We ran r2SCAN on Ba3Ir(CN)3 (P63/m) (temperature: 600, carriers: holes, doping: 19) and found that its thermoelectric power factor (PF) anisotropy ratio, best/worst axis, with hole doping optimized for the best axis (AMSET, T = 600 K) is 11.8, its p-type zT_max at 600 K for an assumed κ_lat is 0.22, its hole deformation potential is 1.7 eV, its high-frequency dielectric constant used as input to AMSET is 5.6, its low-frequency dielectric constant used as input to AMSET is 13.4 and its effective polar phonon energy is 27 meV.

We ran r2SCAN on ThPtSn (F-43m) (temperature: 600, carriers: holes, doping: 19) and found that its thermoelectric power factor (PF) anisotropy ratio, best/worst axis, with hole doping optimized for the best axis (AMSET, T = 600 K) is 1.0, its p-type zT_max at 600 K for an assumed κ_lat is 3.08, its hole deformation potential is 1.6 eV, its high-frequency dielectric constant used as input to AMSET is 21.9, its low-frequency dielectric constant used as input to AMSET is 24.4 and its effective polar phonon energy is 15 meV.

When hexagonal antiperovskite Ba3BiN (temperature: 600, carriers: holes, doping: 19) is calculated with r2SCAN, the thermoelectric power factor (PF) anisotropy ratio, best/worst axis, with hole doping optimized for the best axis (AMSET, T = 600 K) is 2.1, the p-type zT_max at 600 K for an assumed κ_lat is 0.23, the hole deformation potential is 1.6 eV and the high-frequency dielectric constant used as input to AMSET is 9.7.

When orthorhombic ZnSnN2 (Pna21) (temperature: 600, carriers: holes, doping: 19) is calculated with r2SCAN, the thermoelectric power factor (PF) anisotropy ratio, best/worst axis, with hole doping optimized for the best axis (AMSET, T = 600 K) is 1.2, the p-type zT_max at 600 K for an assumed κ_lat is 0.60, the hole deformation potential is 1.6 eV and the high-frequency dielectric constant used as input to AMSET is 7.5.